{"compound": "Mo at the symmetric (11-21)[1-100] tilt GB in Ru (hcp)", "system": "1.19 solute atoms per nm²", "method": "r²SCAN", "remark": "this method missed its lab check", "segregation energy at the most favorable segregation site, referenced to the lowest-energy bulk Ru site (negative means segregation is favorable) [eV]": -0.19}